First-principles data

Calculations on InSn4Te5 in R-3m with r2SCAN+rVV10 yield an absorption of a small sphere in water (400 to 700 nm) of 8.9 μm²/μm³ and an absorption of a small sphere in water (700 to 1350 nm) of 2.0 μm²/μm³.

Calculations on CdC2O4·3H2O in P-1, no. 2 with r2SCAN+rVV10 yield a mean electron mass of 8.40 m_e.